amorphous GaZnO_x (Ga/Zn = 1/5), O atom (bonded to 1 Ga and 2 Zn; 3.10 Å from the defect) at an O vacancy holding two H (charge 0; as two H on metals; the missing O was bonded to 1 Ga and 3 Zn; nearest metals Ga at 1.8 Å, Zn at 2.0 Å, Zn at 2.7 Å, Zn at 2.8 Å and Zn at 3.1 Å)
functional: HSE06 on r²SCAN geometries
remark: such values missed their lab check; a learned potential made the glass
oxygen-17 quadrupolar coupling C_Q: 3.73 MHz